First-principles data

Crystal; Space group; Case; Theory; Remark; m_e* [m_0]
Ba2CdSeO6; Fm-3m, no. 225; -; SCAN; -; 0.18
BaSr3Sn4O12; P4/mmm, no. 123; -; MVS; -; 0.24
Rb3K2AgSb2; R-3m, no. 166; -; r²SCAN; -; 0.20
Cs3Ag3As2; R-3m, no. 166; -; PBEsol; -; 0.39
Ca6SSe5; C2/m, no. 12; -; LDA; doubtful; 0.34
CsRbS; P4_2/mmc, no. 131; -; MN15-L; -; 0.38
Ba2MgS3; Immm, no. 71; -; r²SCAN; -; 0.45
YInCu2O4; R-3m; 1 + 1 superlattice; SG4; -; 0.48
Ga4NAs2Sb; I-42m, no. 121; -; HSE06; -; 0.07
CaMg2As2O8; P-3; -; HSE06; -; 0.46
Tl2Se5; I4/m; -; MS-PBEl; doubtful; 0.39
Ba2AlO3Cl; P4/nmm, no. 129; -; r2SCAN+D3(BJ); -; 0.56
LuInV2O8; I-4m2; -; HSE06; -; 1.93
LiAlSn2O6; R3, no. 146; -; N12; -; 0.35
Cd4Zn4S7Se; P3m1, no. 156; -; r²SCAN; -; 0.16
Ag2SnSTeSe; Cc, no. 9; -; HISS; -; 0.14
Cd3HgZn2S6; P3m1; -; r²SCAN; -; 0.14
YHBr2; P6_3/mmc, no. 194; -; MN15-L; -; 0.98
Bi4SSeTe4; Pm, no. 6; -; LAK; -; 0.16
Cs2AcLaS4; P2/m, no. 10; -; PBEsol; doubtful; 0.55
Mg4SO3; Amm2, no. 38; -; r²SCAN; -; 0.34
PbFe2S4; I4/m, no. 87; -; PBEsol; doubtful: the gap is so narrow that the bands may be inverted; 1.52
LiAlI4 (lithium tetraiodoaluminate); I-4, no. 82; -; PBEsol; doubtful; 0.81
Ga3AlAs3Sb; R3m, no. 160; -; HSE06; -; 0.07
CaZnP; C2/m, no. 12; -; r²SCAN; doubtful; 0.45
Sc3TaO7; C222_1, no. 20; -; r²SCAN; -; 1.54
CaBi2SnO6; R3, no. 146; -; AM05; -; 1.03
RbCdIrBr6; P312, no. 149; -; LDA; doubtful; 3.27
Ga2AlAs2P; Cm, no. 8; -; r2SCAN+D3(BJ); doubtful; 0.19
HgBe4Se2Te3; R3m; -; HISS; -; 0.40
Ba3SrCaO5; Cm, no. 8; -; r²SCAN; doubtful; 0.58
In2Ga2AlAs3P2; Cm, no. 8; -; r²SCAN; -; 0.08